| Formula | Symmetry | Method | Result |
|---|---|---|---|
| SrAlVO5 | No. 15 | DFT (r2SCAN) | mean Bader basin volume V_Bader of Sr 16.0 Å3; mean Bader basin volume V_Bader of Al 3.4 Å3; mean Bader basin volume V_Bader of V 7.3 Å3; mean Bader basin volume V_Bader of O 14.3 Å3 |
| Ti5Si2Sb2 | No. 64 | DFT (r2SCAN) | Ti 3d electron count per atom (filled states) 3.0; centre of gravity of the occupied Ti 3d states with respect to the Fermi energy -1.81 eV; Si 3p electron count per atom (filled states) 3.1; centre of gravity of the occupied Si 3p states with respect to the Fermi energy -3.44 eV; Sb 5s electron count per atom (filled states) 1.6; centre of gravity of the occupied Sb 5s states with respect to the Fermi energy -10.14 eV |
| CsLa2AgS4 | No. 63 | r2SCAN+rVV10 shifted to the HSE06 gap | na(589 nm) 2.49; n (E ∥ b, λ = 589 nm) 2.41; refractive index at 589 nm for light polarized along c 2.50 |
| KAlVCl6 | No. 163 | r2SCAN+U+rVV10 | in-plane electron effective mass m*ab 46 m₀ |
| RbReF8 | No. 129 | DFT (r2SCAN) | mean Bader basin volume V_Bader of Rb 25.3 Å3; mean Bader basin volume V_Bader of Re 7.5 Å3; mean Bader basin volume V_Bader of F 13.6 Å3 |
| ScRh4Al3 | No. 123 | DFT (r2SCAN) | main component Vzz of the EFG tensor at Sc 0.38 ×10²¹ V/m²; ηQ(Sc) 0.00; absolute value of the nuclear quadrupole coupling constant of scandium 2.01 MHz; maximum scandium nuclear quadrupole resonance (NQR) frequency 0.430 MHz; main component Vzz of the EFG tensor at Rh -2.47 ×10²¹ V/m²; ηQ(Rh) 0.90 |
| CrHfTaO6 | No. 102 | r2SCAN+U | electron effective mass m* 1.50 m₀ |
| Ni4Rh | No. 87 | DFT (r2SCAN) | absorption cross section per unit volume of a small sphere in water from 400 to 700 nm 11 μm²/μm³; absorption cross section per unit volume of a small sphere in water from 700 to 1350 nm 3.0 μm²/μm³ |